First-principles data

Formula & Case & Functional & Remark & Mo Bader charge (ground state) [e] & Bader charge on core-ionised Mo, counting the hole's positive charge [e] & Difference between the highest and lowest initial-state Mo 3d5/2 shifts of like atoms [eV] \\
\hline
bare Mo(110) surface & surface Mo atom (bonded to 10 Mo, and to Co of the adsorbate; 0.1 Å above the adsorbate-free surface's top heavy atom; one of 3 alike) beside the adsorbed product of the step Co(C5H5)(CO)* → Co(C5H5)* + CO* (earlier: CoCp(CO)2 dissociates at its bond to CO), adsorbed at an areal density of 0.89/nm² & r2SCAN on r2SCAN+rVV10 geometries & the product may have lower forms & 0.11 & -0.36 & 0.11 \\